Simulation summary

DFT-r2SCAN gives Cs4Ca2Cl4IBr3 [Amm2] an E_f of -2.39 eV per atom.
DFT-HSE06 predicts that MgZrN₂ (magnesium zirconium nitride) [Pnma, orthorhombic] has an E_f of -1.44 eV per atom.
DFT-r2SCAN predicts that TiPtSi₂ (titanium platinum silicide) [Pmn2₁, orthorhombic] has an E_f of -0.57 eV per atom.
DFT-PBEsol gives Ga₂In₃As₄Sb [R3m, rhombohedral] an E_f of -0.16 eV per atom.